{"formula": "Ge(111) with top-site H termination (one H per top Ge atom) and 2.4 Cl per nm² substituted for H", "case": "removal of one surface atom as GeCl2(g), 1.25 nm² cell", "xc": "RPBE//r2SCAN+rVV10", "remark": "not checked against measurements; an upper bound", "removal energy of the most easily removed site found, with surface species providing any ligands [eV]": 2.95}
{"formula": "Si(110) with top-site H termination (one H per top Si atom) and 9.6 I per nm² substituted for H", "case": "removal of one surface atom as SiI4(g), 1.25 nm² cell", "xc": "HSE06//r2SCAN+rVV10", "remark": "not checked against measurements; a rebuilt layer, which a real surface needn't reach; an upper bound", "removal energy of the most easily removed site found, with surface species providing any ligands [eV]": 2.03}